First-principles data

formula & symmetry & theory & net spin moment [Bohr magnetons per atom] \\
\hline
orthorhombic CaYO(BO₃) & Pnma, orthorhombic & r2SCAN meta-GGA & 0.00 \\
cubic HfTe₃O₈ & Ia3̄, cubic & HSE06 hybrid DFT & 0.00 \\
orthorhombic Ba₂PtZn & Amm2, orthorhombic & r2SCAN meta-GGA & 0.00 \\
orthorhombic CrMnB₂ & Amm2, orthorhombic & DFT (PBEsol) & 0.00 \\